Calculated properties

| crystal | symmetry | theory | C44 [GPa] | ν_VRH | polycrystalline P-wave velocity [km s⁻¹] | vt (polycrystal) [km s⁻¹] | Debye temperature from elastic constants [K] |
|---|---|---|---|---|---|---|---|
| CdHg4Zn3Te8 | P3m1 | PBEsol | 13.54 | 0.338 | 3.061 | 1.515 | 159.5 |